Task: estimate the r²SCAN+rVV10 result for Na2CdSnSe4 [Pmn21, No. 31].
Answer: enthalpy of formation -0.84 eV atom⁻¹

Task: estimate the DFT-r2SCAN result for Ta3Ni2SiC [Fd-3m, No. 227].
Answer: enthalpy of formation -0.63 eV atom⁻¹

Task: estimate the r²SCAN+rVV10 result for AgPbTe2 [Fd-3m].
Answer: enthalpy of formation -0.21 eV atom⁻¹

Q: What does r²SCAN+rVV10 give for FeIn3O5(OH)2 [R3m, No. 160]?
A: The enthalpy of formation is -1.66 eV atom⁻¹.

Q: What does r²SCANh give for LiSrN [P42/mmc, No. 131]?
A: The enthalpy of formation is -0.59 eV atom⁻¹.

Q: What does r²SCAN+rVV10 give for Ag2ZnI4 [I-4, No. 82]?
A: The enthalpy of formation is -0.44 eV atom⁻¹.

Q: What does DFT-r2SCAN give for Tl3InTe4 [I-42m]?
A: The enthalpy of formation is -0.38 eV atom⁻¹.

Task: estimate the DFT-r2SCAN result for Ti8CoOs3 [P4/mmm, No. 123].
Answer: enthalpy of formation -0.45 eV atom⁻¹

Task: estimate the r²SCAN+U result for BaCo2O3 [Imm2].
Answer: enthalpy of formation -1.80 eV atom⁻¹

Q: What does DFT-r2SCAN give for Ir3AgZn4 [Im-3m, No. 229]?
A: The enthalpy of formation is -0.20 eV atom⁻¹.

Q: What does DFT-r2SCAN give for Os4Be2Si3 [Amm2, No. 38]?
A: The enthalpy of formation is -0.36 eV atom⁻¹.

Task: estimate the DFT-r2SCAN result for CeNBr [P4/nmm].
Answer: enthalpy of formation -1.97 eV atom⁻¹